First-principles data

Al2CS (I-42d) by HSE06 hybrid DFT => formation energy per atom -0.68 eV atom⁻¹
Fe14CoPt (I4/mmm) by DFT (PBEsol) => formation energy per atom -0.01 eV atom⁻¹
PdSe (Fm-3m) by RPA@r2SCAN => formation energy per atom -0.21 eV atom⁻¹
KNp2Se6 (Immm) by DFT (PBEsol) => formation energy per atom -0.92 eV atom⁻¹
Ta2Co2SiGe (Pm) by AM05 (remark: doubtful: it includes the strain energy of another functional's geometry) => formation energy per atom -0.20 eV atom⁻¹
InGaAsSb (P4/mmm) by optB88-vdW => formation energy per atom 0.02 eV atom⁻¹
EuMg5 (F-43m) by DFT (PBEsol) => formation energy per atom -0.03 eV atom⁻¹
Pb2HfNbO6 (P4/mmm) by DFT (PBEsol) => formation energy per atom -2.28 eV atom⁻¹